HISS predicts that interstitial C near the polar-face SiO2/4H-SiC interfaces, model 3 (5.0 Å into the amorphous SiO2 from interface 2, the C face, (000-1), of 4H-SiC against SiO2, bonded to 1 O + 1 Si at charge +2, bonded to 1 O + 2 Si at charge -2) (remark: one site in one model; includes a wider rearrangement of the stack; the same calculation in HSE06 missed its lab check) has an effective correlation energy U for defect charge q = 0 of 3.61 eV.